DFT results

CGeSiSn [I212121, No. 24], neutral Si-on-C antisite (Si_{C}), calculated in a cell of 32 atoms by DFT-r2SCAN → computed largest gap near E_F 0.238 eV, computed gap between the highest occupied and lowest unoccupied levels 0.238 eV